Simulation summary

compound  space group  system  method  result
Sc4PAsSb2  P2/m  Sn substituting for As, 1 in 4  GGA-PBEsol  density of states within about 0.4 eV of the Fermi level 0.291 states/eV per atom
CoNiSi<sub>2</sub>Ti<sub>2</sub>  Pmc2<sub>1</sub>  -  MACE-MPA-0 (machine-learned potential)  formation energy -0.85 eV per atom
Ba2CaReO6  I4/m  (100) surface, 11.8 Å film  GGA-PBEsol  density of states within about 0.2 eV of the Fermi level 0.522 states/eV per atom
Zr2Ni7  C2/m  (001) surface, 17.9 Å film  r2SCAN meta-GGA  mean distance to the nearest neighbour 2.445 Å; distance between the film's outermost nuclei 15.99 Å; shortest distance between two atoms 2.325 Å
InS<sub>3</sub>Sb  C2/m  sheet, thickness of 2 layers  r2SCAN+D3(BJ)-ATM  hole mass (harmonic mean over directions) 0.764 m_e
Al<sub>2</sub>C<sub>3</sub>Hf<sub>8</sub>N<sub>3</sub>  P-3m1  neutral Hf monovacancy (next to 3 C), 48-atom supercell  r2SCAN meta-GGA  density of states within about 0.4 eV of the Fermi level 0.279 states/eV per atom
Y5ScCu4  P4/mmm  (110) surface, 7.3 Å film  HSE06 hybrid DFT  work function 3.02 eV
Ag<sub>4</sub>Pt<sub>5</sub>  I4/mmm  -  r2SCAN meta-GGA  density of states within about 0.4 eV of the Fermi level 0.677 states/eV per atom